| Crystal | Space group | Case | Theory | Remark | Defect formation energy [eV] |
|---|---|---|---|---|---|
| Ga3BAs4 | P3m1 | neutral H interstitial, 32-atom host supercell, chemical potentials taken from the elemental phases | WC | doubtful: it includes the strain energy of another functional's geometry | 0.2 |
| Hf4ZnInN2 | P-6m2 | neutral antisite Hf on the In sublattice, 32-atom host supercell, chemical potentials taken from the elemental phases | r2SCAN+SOC | - | 0.9 |
| Ba4Au5Ge3 | Cm | neutral Ba vacancy (next to 6 Au, 1 Ba and 6 Ge), 36-atom host supercell, chemical potentials taken from the elemental phases | GGA-PBEsol | - | 3.0 |
| diyttrium carbide electride | - | neutral Y vacancy, C-rich limit, 36-atom supercell | r2SCAN meta-GGA | - | 2.7 |
| Ba2Zn4InGe3 | P-4m2 | neutral Ge vacancy (4-fold site), 30-atom cell, from the pure elements | BEEF-vdW | doubtful: it includes the strain energy of another functional's geometry | 0.8 |
| Al5As3Se3 | Pm | neutral native As interstitial, 33-atom host supercell, chemical potentials taken from the elemental phases | WC | doubtful: it includes the strain energy of another functional's geometry | 1.9 |
| Sr3Ca3As4P2 | P-62m | neutral P vacancy, 36-atom cell, from the pure elements | PBEsol+D3(BJ) | doubtful: it includes the strain energy of another functional's geometry | 2.1 |
| Ba6PN2 | P-1 | neutral Ba vacancy (next to 3 N), 36-atom cell, from the pure elements | GGA-PBEsol | doubtful: it relaxed to a cell whose proportions differ from the given one's by over 8% | 0.8 |
| Ca2Rh3Ni | R-3m | neutral C interstitial, 24-atom host supercell, chemical potentials taken from the elemental phases | r2SCAN meta-GGA | doubtful: the cell, or its vacuum, may be too small for this result | 0.2 |
| In2AlN3 | P3m1 | neutral N vacancy (site 4 of 6), 36-atom host supercell, chemical potentials taken from the elemental phases | DFT-LDA | doubtful: it includes the strain energy of another functional's geometry | 2.9 |
| TaNbC2 | P31m | neutral antisite Nb on the Ta sublattice (3-fold site), 36-atom host supercell, chemical potentials taken from the elemental phases | GGA-PBEsol | - | -0.1 |
| NaInSeTe | Cc | neutral Se vacancy, 32-atom host supercell, chemical potentials taken from the elemental phases | HSE06 hybrid DFT | doubtful: it includes the strain energy of another functional's geometry | 2.1 |